Calculated properties

With r²SCAN+rVV10, we obtain for Rb2SeBr2F4 in I4/mmm a mean atomic volume of 25.0 A^3/atom.

Calculations on BaMnCr2O8 in C2/m with r2SCAN meta-GGA yield a largest atomic magnetic moment of 3.76 Bohr magnetons, a magnetic polarization J of 0.00 T and a ferromagnetic stabilization energy relative to the lowest competing magnetic order of -15.9 meV per magnetic atom.